Calculated properties

[LAK] GeSi9 (space group Cm), +2% uniaxial strain along [010]: electron effective mass = 0.30 m_e
[LAK] ScTaCl₈ (scandium tantalum chloride) (space group P2): electron effective mass = 2.97 m_e
[rVV10] PbPtHfO₄ (lead platinum hafnium oxide) (space group I4mm): electron effective mass = 0.37 m_e
[RPBE] Cs₃KAg₂As₂ (cesium potassium silver arsenide) (space group Pm): electron effective mass = 0.32 m_e
[LAK] BaNiF4 (space group Cmc21), -0.75% uniaxial strain along [100] (remark: doubtful): electron effective mass = 1.93 m_e
[GGA-PBEsol] In2O3 (space group C2/m): electron effective mass = 0.15 m_e [measured: In2O3 (Ia-3): electron mass 0.3 m_e (crystalline)]
[GGA-PBE] Sr₂TiPbO₆ (strontium titanium lead oxide) (space group I4/m): electron effective mass = 0.39 m_e
[GGA-PBE] Zn4InGaO7 (space group P63/mmc), +2.4% biaxial strain in the (0001) plane: electron effective mass = 0.16 m_e
[rVV10] GeBi₃SbS₇ (space group P3m1): electron effective mass = 0.24 m_e
[GGA-PBE] Ba₃B₂As₄ (space group P2₁2₁2₁), under biaxial strain of -1% in the (010) plane: electron effective mass = 0.62 m_e
[GGA-PBEsol] HfSn₃O₈ (hafnium tin oxide) (space group P2/m): electron effective mass = 0.25 m_e
[LDA (VWN)] Sr2TiN2I2 (space group I4/mmm), at 10 GPa (remark: doubtful: the gap is so narrow that the bands may be inverted): electron effective mass = 0.52 m_e
[GGA-PBE] Sc₂O₂S (space group I4/mmm), constrained to the Sc₂O₂Se lattice: electron effective mass = 4.56 m_e
[PBE+D4] CuAlCl₄ (copper aluminum chloride) (space group P2/m), uniaxial [100] strain of +1.2%: electron effective mass = 0.48 m_e
[MS2] rocksalt NaBr (space group Fm3̄m): electron effective mass = 0.34 m_e
[PBE+D3(BJ)] ordered Mg₀.₃₇₅Zn₀.₆₂₅O (space group P3m1), under biaxial strain of +1% in the (112̄0) plane: electron effective mass = 0.26 m_e